Calculated properties

| crystal | space group | system | method | remark | result |
|---|---|---|---|---|---|
| La₂BiS | R-3m, no. 166 | - | r2SCAN | - | length of lattice vector a 4.440 Å; cell length c 21.75 Å |
| Li₅CuO₄ | C2/m, no. 12 | Ag dopant on a Cu site, 1 in 7 | HSE06 | - | length of lattice vector a 4.612 Å; unit-cell parameter b 9.197 Å; cell length c 4.599 Å; doped-site bond distance d_avg, averaged over the 4 nearest neighbours 1.973 Å; relative change in mean atomic volume 1.104 % |
| ZnSeF | C2, no. 5 | - | HSE06 | - | length of lattice vector a 8.495 Å; unit-cell parameter b 6.556 Å; cell length c 6.083 Å; crystallographic density Dx 3.962 g/cm3; mean NN distance 2.082 Å; ∠(a, c) of the conventional cell 126.1 deg |
| HfZr₄MoN₆ | P3m1, no. 156 | O dopant on a N site (site 4 of 6), 1 in 24 | r2SCAN | - | length of lattice vector a 3.122 Å; cell length c 16.51 Å; doped-site bond distance d_avg, averaged over the 6 nearest neighbours 2.309 Å; relative change in mean atomic volume 0.035 % |
| Ca₄PdO₆ | R-3c, no. 167 | - | HSE06 | - | length of lattice vector a 9.282 Å; cell length c 11.18 Å |
| In₄AlP₃As₂ | Cm, no. 8 | - | r2SCAN | - | length of lattice vector a 7.218 Å; unit-cell parameter b 20.87 Å; cell length c 4.160 Å |
| Sc₃Pd₄Ag | R-3m, no. 166 | Mg dopant on a Sc site (8-fold site), 1 in 12 | r2SCAN | - | length of lattice vector a 4.600 Å; cell length c 22.42 Å; doped-site bond distance d_avg, averaged over the 8 nearest neighbours 2.772 Å; relative change in mean atomic volume -0.652 % |
| RuB₂ | Pmmn, no. 59 | Sn dopant on a Ru site, 1 in 8 | r2SCAN | - | length of lattice vector a 2.885 Å; unit-cell parameter b 4.707 Å; cell length c 4.094 Å; doped-site bond distance d_avg, averaged over the 8 nearest neighbours 2.344 Å; relative change in mean atomic volume 3.232 % |
| HfZr₃Ta₂N₆ | Cm, no. 8 | O dopant on a N site (next to 2 Hf, 2 Ta and 2 Zr), 1 in 18 | r2SCAN | - | length of lattice vector a 12.30 Å; unit-cell parameter b 3.090 Å; cell length c 7.699 Å; doped-site bond distance d_avg, averaged over the 6 nearest neighbours 2.297 Å; relative change in mean atomic volume 0.140 % |
| Ga₄TeSe₂S | P3m1, no. 156 | As dopant on a S site, 1 in 4 | r2SCAN+D3(BJ) | - | length of lattice vector a 3.803 Å; cell length c 15.96 Å; doped-site bond distance d_avg, averaged over the 3 nearest neighbours 2.423 Å; relative change in mean atomic volume -0.429 % |
| LuScO3 | P63/mmc | - | HSE06 | - | length of lattice vector a 3.521 Å; cell length c 12.33 Å; crystallographic density Dx 6.721 g/cm3; mean NN distance 2.096 Å; minimum nearest-neighbour distance 2.033 Å |
| Ti3Si5C8 | Pm | P substituting for C (site 3 of 8), 1 in 16 | r2SCAN | - | length of lattice vector a 5.538 Å; unit-cell parameter b 3.182 Å; cell length c 10.64 Å; doped-site bond distance d_avg, averaged over the 4 nearest neighbours 2.246 Å; relative change in mean atomic volume 3.275 % |
| La₃Bi₂Te | Immm, no. 71 | - | r2SCAN | - | length of lattice vector a 4.676 Å; unit-cell parameter b 6.604 Å; cell length c 14.01 Å; crystallographic density Dx 7.387 g/cm3; mean NN distance 3.294 Å; minimum nearest-neighbour distance 3.290 Å |
| Cu₁₀Sn₃ | P6₃/m, no. 176 | Sb dopant on a Sn site, 1 in 6 | r2SCAN | - | length of lattice vector a 7.303 Å; cell length c 7.851 Å; doped-site bond distance d_avg, averaged over the 13 nearest neighbours 2.792 Å; relative change in mean atomic volume 0.548 % |
| Ga₁₁GeSe₆S₆ | P31m, no. 157 | close pair | r2SCAN+D3(BJ) | - | length of lattice vector a 6.374 Å; cell length c 31.82 Å; d_min(Ge–Ge) 2.843 Å |
| Zn₆S₅Se | Cm, no. 8 | I dopant on a S site (site 3 of 5), 1 in 15 | r2SCAN | - | length of lattice vector a 6.741 Å; unit-cell parameter b 3.893 Å; cell length c 19.26 Å; doped-site bond distance d_avg, averaged over the 4 nearest neighbours 2.796 Å; relative change in mean atomic volume 4.137 % |
| ZrIrAs | P-6m2, no. 187 | - | r2SCAN | - | length of lattice vector a 4.337 Å; cell length c 3.084 Å; crystallographic density Dx 11.85 g/cm3; mean NN distance 2.649 Å; minimum nearest-neighbour distance 2.504 Å |
| MgHgF₂ | R-3m, no. 166 | - | r2SCAN | - | length of lattice vector a 3.128 Å; crystallographic density Dx 6.379 g/cm3; mean NN distance 2.297 Å; average distance d_avg from Hg to the 12 nearest atoms 3.372 Å |
| RhCo₃Pt₂ | P-3m1, no. 164 | - | r2SCAN | - | length of lattice vector a 2.672 Å; cell length c 12.78 Å; crystallographic density Dx 14.08 g/cm3; mean NN distance 2.615 Å; minimum nearest-neighbour distance 2.587 Å |
| Ga₄AlP₃As₂ | Cm, no. 8 | Ge dopant on an As site (next to 4 Ga), 1 in 6 | r2SCAN | - | length of lattice vector a 13.05 Å; unit-cell parameter b 3.894 Å; cell length c 9.615 Å; doped-site bond distance d_avg, averaged over the 4 nearest neighbours 2.421 Å; relative change in mean atomic volume 0.137 % |
| Ba₂Ru₇O₁₈ | P-1, no. 2 | Sn dopant on a Ru site (site 4 of 4), 1 in 7 | r2SCAN | doubtful | length of lattice vector a 6.851 Å; unit-cell parameter b 7.189 Å; cell length c 7.571 Å; doped-site bond distance d_avg, averaged over the 6 nearest neighbours 2.064 Å; relative change in mean atomic volume 2.304 % |
| Hf₂FeIr | P4/mmm, no. 123 | - | r2SCAN | - | length of lattice vector a 4.530 Å; cell length c 3.252 Å |
| Sc₃Zn₉Al₂ | C2/m, no. 12 | Zr dopant on a Sc site (12-fold site), 1 in 6 | r2SCAN | - | length of lattice vector a 12.75 Å; unit-cell parameter b 9.199 Å; cell length c 4.081 Å; doped-site bond distance d_avg, averaged over the 12 nearest neighbours 3.056 Å; relative change in mean atomic volume -0.212 % |
| La₄O | R-3m, no. 166 | Ba dopant on a La site (12-fold site), 1 in 28 | PBEsol | - | length of lattice vector a 7.216 Å; cell length c 8.860 Å; doped-site bond distance d_avg, averaged over the 12 nearest neighbours 3.648 Å; relative change in mean atomic volume 0.575 % |
| Mg₄YCu | Cmmm, no. 65 | Pb dopant on a Mg site (site 2 of 6), 1 in 32 | r2SCAN | - | length of lattice vector a 13.49 Å; unit-cell parameter b 20.27 Å; cell length c 3.863 Å; doped-site bond distance d_avg, averaged over the 12 nearest neighbours 3.252 Å; relative change in mean atomic volume -0.055 % |
| L21 MnCo₂Sn | - | Pb dopant on a Mn site, 1 in 8 | PBEsol | - | length of lattice vector a 5.957 Å; doped-site bond distance d_avg, averaged over the 8 nearest neighbours 2.623 Å; relative change in mean atomic volume 2.930 % |
| YMn₂Si₂ | I4/mmm, no. 139 | Fe dopant on a Mn site, 1 in 10 | PBEsol | - | length of lattice vector a 3.837 Å; cell length c 10.23 Å; doped-site bond distance d_avg, averaged over the 4 nearest neighbours 2.321 Å; relative change in mean atomic volume -0.356 % |
| Ca₂AgGaN | P2₁/m, no. 11 | - | r2SCAN | - | length of lattice vector a 7.380 Å; unit-cell parameter b 3.628 Å; cell length c 8.130 Å; crystallographic density Dx 4.581 g/cm3; mean NN distance 2.330 Å; ∠(a, c) of the conventional cell 115.2 deg |
| Hf₂Pd₃Ag | P4mm, no. 99 | - | r2SCAN | - | length of lattice vector a 3.445 Å; cell length c 8.695 Å; crystallographic density Dx 12.62 g/cm3; mean NN distance 2.790 Å; minimum nearest-neighbour distance 2.745 Å |
| NbPtB | Cmcm, no. 63 | Ga dopant on a B site, 1 in 10 | r2SCAN | - | length of lattice vector a 3.466 Å; unit-cell parameter b 14.01 Å; cell length c 3.218 Å; doped-site bond distance d_avg, averaged over the 2 nearest neighbours 2.048 Å; relative change in mean atomic volume 2.787 % |
| Hf₃S₃Se₂Te | P3m1, no. 156 | Bi dopant on a Te site, 1 in 4 | r2SCAN+D3(BJ) | - | length of lattice vector a 3.702 Å; cell length c 18.62 Å; doped-site bond distance d_avg, averaged over the 3 nearest neighbours 3.055 Å; relative change in mean atomic volume -0.206 % |
| ZnB₂CrO₆ | R-3, no. 148 | - | r2SCAN | - | length of lattice vector a 4.608 Å; cell length c 14.34 Å |